{"compound": "Cl substituting for Co at the coincidence interface of Si-terminated CoSi2(111) with bcc Ta(110)", "system": "Γ = 1/1.22 atoms/nm², 5:8 interface supercell, twisted by 24.7°, Ta lattice strained 0.5% and -1.5%", "method": "r2SCAN", "remark": "this method missed its lab check; an idealized interface, with no sites tried inside the Ta; the conductor would break within itself first", "Rice-Wang change in the work of separation per solute atom (negative if embrittling) (solute on the CoSi2 fracture surface) [eV]": -3.15, "change in the work of separation per area (solute on the CoSi2 fracture surface) [J/m²]": -0.41}
{"compound": "Cu_Ni at the Σ5 (310)[001] STGB of CsCl-type NiAl", "system": "solute concentration at the boundary of 1 atom/0.78 nm²", "method": "RPBE", "remark": "not checked against measurements", "Rice-Wang change in the work of separation per solute atom (negative if embrittling) (solute left where the cleavage finds it) [eV]": -0.47}
{"compound": "bcc Nb Σ5 (210)[001] symmetrical tilt grain boundary with Co impurity", "system": "solute concentration at the boundary of 1 atom/0.98 nm²", "method": "PBEsol", "remark": "only its sign in r2SCAN was checked against measurements; the two sides sheared, so it depends on the coverage", "Rice-Wang change in the work of separation per solute atom (negative if embrittling) (solute at its most stable site on either fracture surface) [eV]": 0.69}
{"compound": "Zn solute atom at a CSL interface of Cu(111) and Ru(0001)", "system": "Γ = 1/0.72 atoms/nm², 13:12 interface supercell, twisted by 16.1°, Ru lattice strained -2.7% and -2.7%", "method": "r2SCAN", "remark": "this method missed its lab check; an idealized interface, with no sites tried inside the Ru; the conductor would break within itself first", "Rice-Wang change in the work of separation per solute atom (negative if embrittling) (solute on the Ru fracture surface) [eV]": 0.29, "change in the work of separation per area (solute on the Ru fracture surface) [J/m²]": 0.06}
{"compound": "Si-doped Σ9 (114)[1-10] symmetric tilt grain boundary of fcc Ir", "system": "solute concentration at the boundary of 1 atom/1.25 nm²", "method": "PBEsol", "remark": "only its sign in r2SCAN was checked against measurements; the parted cell's thin grains changed as it relaxed", "Rice-Wang change in the work of separation per solute atom (negative if embrittling) (solute left where the cleavage finds it) [eV]": -0.38}
{"compound": "Mo Σ7 (321)[-111] symmetric tilt GB (bcc) containing Ti", "system": "solute concentration at the boundary of 1 atom/0.93 nm²", "method": "RPBE", "remark": "only its sign in r2SCAN was checked against measurements", "Rice-Wang change in the work of separation per solute atom (negative if embrittling) (solute at its most stable site on either fracture surface) [eV]": -0.04}
{"compound": "interfacial N in the Mo(110)/Ta-TaN(0001) coincidence interface (Ta-terminated TaN, WC structure type)", "system": "area per solute 1.05 nm², supercell with 15:14 surface cells, rotation angle 0.4°, in-plane strains in TaN of 1.4% and -0.7%", "method": "r2SCAN", "remark": "this method missed its lab check; an idealized interface, with no sites tried inside the TaN; the host has moments that may be an artifact", "Rice-Wang change in the work of separation per solute atom (negative if embrittling) (solute on the TaN fracture surface) [eV]": -1.10, "change in the work of separation per area (solute on the TaN fracture surface) [J/m²]": -0.17}
{"compound": "zinc impurity at the CSL Σ7 (21-30)[0001] symmetric tilt boundary in close-packed hexagonal ruthenium", "system": "solute concentration at the boundary of 1 atom/0.61 nm²", "method": "RPBE", "remark": "only its sign in r2SCAN was checked against measurements; the host has moments that may be an artifact", "Rice-Wang change in the work of separation per solute atom (negative if embrittling) (solute left where the cleavage finds it) [eV]": -0.51}